DFT results

We ran HSE06 on antimony substituting for tellurium in K2Te3 (Pnma, No. 62) (4c site (0.38, 0.25, 0.19)) and found that its transition level above valence band (0/-1) is 0.91 eV and its transition level below conduction band (0/-1) is 0.35 eV.